First-principles data

formula  symmetry  case  method  remark  result
the reactant complex of the gas-phase protolysis InCl3 + (CH3)2NNH2 → In(CH3N(CH3)NH)Cl2 + HCl  -  singlet  ωB97X-D3(BJ)  -  relative entropy at 298 K and 1 bar (vs. separated reactants) -173.6 J/(mol K); overall charge on the first reactant's atoms by Hirshfeld (stockholder) partitioning -0.31 e
adsorbate-free In2O3(111) in the bixbyite structure  -  Cl atom (bonded to Hf, and to In of the surface) of intact adsorbed HfCl4, coverage 0.56 per nm²  r²SCAN ΔSCF on r²SCAN+rVV10 geometries  not checked against measurements; partly dissociated, with a bond stretched by over 18%; at best metastable, as a reacted form is lower  E_B(Cl 2p3/2) − E_B(Cl 2p3/2, Cl bonded to Hf in HfCl4 gas) -2.39 eV; initial-state contribution to the Cl 2p3/2 core-level shift relative to Cl bonded to Hf in gas-phase HfCl4 -0.80 eV; final-state contribution to the Cl 2p3/2 core-level shift relative to Cl bonded to Hf in gas-phase HfCl4 -1.59 eV
tantalum nitride  No. 189  diffusion of interstitial Os  RPBE on r²SCAN geometries  not checked against measurements; may not be converged with the cell's size  solution energy at the highest saddle point, relative to bulk Os 10.94 eV
As2Se3 (amorphous)  -  one CH4 molecule, at one cell's lowest site, centred 2.72 Å from the nearest atom of the undisturbed glass, closest contact H to Se 3.02 Å, at rest  r²SCAN+rVV10  a learned potential made the glass  ω_harm of the guest (highest mode, fixed host) 3110 cm^-1; rigid-host harmonic frequency ω of guest mode 2 (in descending order of frequency) 3110 cm^-1; 3rd highest harmonic frequency from the guest-only partial Hessian 3110 cm^-1; 4th highest harmonic vibrational wavenumber of the guest in the rigid glass 2980 cm^-1; 5th highest harmonic vibrational wavenumber of the guest in the rigid glass 1520 cm^-1; 6th highest harmonic vibrational wavenumber of the guest in the rigid glass 1520 cm^-1
W substituting for Si at the Σ5 (310)[001] symmetric tilt grain boundary in fluorite CoSi2  -  one solute atom per 0.89 nm²  RPBE  not checked against measurements; the solute relaxes over 1 Å off that site  energy change on moving the solute from a substitutional site in bulk CoSi2 to the most stable segregation site -0.50 eV
rearranged form of amorphous HfO2 with F, then modified (O replaced by 2 F: 3.3 per nm²)  -  recoil ejection of HfF5 from the surface, kick along the outward normal to the group HfF5 as a whole with ligands that it shared with its neighbours, which has 1 Hf-O, 1 Hf-F and 4 F-Hf bonds to the surface and whose Hf lies 2.21 Å below the highest atom, 1.19 nm² cell at 0 K  PBEsol on r²SCAN geometries  not checked against measurements; a learned potential made the glass  energy cost of removing a neutral HfF5 group with both fragment and surface held rigid 13.56 eV
tetragonal SrTiO3  I4/mcm  Na on Sr's site next to Sc on Ti's site, charge -1, spin 1/2, about C1 symmetry, nucleus: Sr with 12 O at 2.63 to 2.88 Å, 2.87 Å from the atom with the most spin  r²SCAN on HSE06 geometries  this charge is never the stable one; some of the distortion may be the host's own  electric quadrupole coupling constant of strontium-87 7.28 MHz; integrated spin magnetization in the atom's Voronoi volume -0.002 electrons
Re_5 cluster on monolayer MoTe2  -  lowest heaped or upright form  r²SCAN+rVV10  the program warned about an electronic state  minimum intra-cluster Re-Re bond length 2.26 Å; nearest-neighbor distance to a surface Te atom 2.58 Å; cluster net charge from Bader analysis 0.38 e; Hirshfeld-partitioned net spin moment on the supported cluster 1.2 μ_B; E_adh, frozen free-cluster reference (positive = bound) 5.58 eV
ordered Hf0.5Zr0.5O2  No. 7  Sr–vacancy defect pair (Sr(Hf)–Vac(O)), polar orthorhombic phase, Hf and Zr in alternate (001) planes, charge +1, spin 1/2, on the O site with 2 Hf and 1 Zr at a mean 2.11 Å, about C1 symmetry, nucleus: O with 2 Hf at 2.11 to 2.18 Å, 1 O at 2.20 Å and 1 Zr at 2.21 Å, 2.2 Å from the atom with the most spin  DFT-HSE06  this charge is never the stable one  p-projected spin magnetization within the atom's PAW sphere 0.409 electrons
alpha-Al2O3  R-3c  C on O's site next to Si on Al's site, charge 0, C1 symmetry  PBEsol at r²SCAN's lattice  -  C-Si bond distance at the defect site 1.792 Å
gallium nitride  No. 186  Ga primary knock-on atom (PKA), wurtzite structure, bonded to 4 N, 192-atom cell at 0 K, kicked about 3° off [000-1], 69° from pointing at a bonded neighbour, on a line that passes 0.2 Å from the N atom 3.2 Å ahead, one trajectory after a recoil of 51.4 eV  HSE06 on r²SCAN geometries  not checked against measurements  trajectory's peak potential energy above that of the defect-free crystal 42.30 eV
dissociation of adsorbed HfH(NH)F into adsorbed Hf(NH)F and H on the Hf/N-terminated HfN(100) surface  -  -  optB88-vdW//rev-vdW-DF2  this method puts whole depositions too far uphill  surface reaction energy ΔE, each adsorbate in its own cell 0.35 eV
fcc Cu Σ11 (113)[1-10] symmetric tilt grain boundary containing Re solute  -  substituting for Cu 2.2 Å from the boundary plane, one solute atom per 0.85 nm²  DFT-r2SCAN  this method missed its lab check  energy change on moving the solute from a substitutional site in bulk Cu to the segregation site -0.07 eV
quartz (silica)  No. 154  S–Zr defect pair (S(O)–Zr(Si)), net spin 0 μB at charge +2 and 1 μB at charge +1, in a metastable form at charge +1  DD-r²SCAN  it has rearranged away from the named sites; a lower electronic state was found; the carrier changes its orbital on the way; one vibration describes it poorly; such barriers missed their lab check, and real ones can be far lower  electron capture barrier from Marcus theory (initial charge state +2) 1.05 eV; classical h⁺ capture barrier (CCD curve crossing, q_initial = +1) 0.05 eV; nonradiative hole capture barrier in the Marcus approximation, charge state +1 before capture 0.03 eV
α-germanium  -  Ga–vacancy pair (Ga(Ge)–Vac(Ge)), at the measured lattice, charge -2, spin 1/2, about Cs symmetry, nucleus: Ge with 4 Ge at 2.45 to 2.47 Å, 4.3 Å from the atom with the most spin, mean of 2 alike  DFT-HSE06  probably depends on the cell's size; sensitive to the k-mesh; the isotropic part lacks core polarization  isotropic ⁷³Ge hyperfine constant -7.05 MHz; anisotropic ⁷³Ge hyperfine coupling constant b (A∥ = a + 2b) -2.11 MHz
beta-Ga2O3  C2/m  vacancy of O next to a vacancy of O, charge +1, spin 1/2, on the O site with 3 Ga at a mean 1.91 Å and the O site with 3 Ga at a mean 1.87 Å, about C1 symmetry, nucleus: Ga with 2 O at 1.90 to 1.92 Å and 1 Ga at 2.56 Å, with the most spin  DFT-HSE06  this charge is never the stable one; the isotropic part lacks core polarization  isotropic hyperfine parameter a(⁶⁹Ga) 313 MHz; b(⁶⁹Ga) (axial hf term, A∥ = a + 2b) 67.1 MHz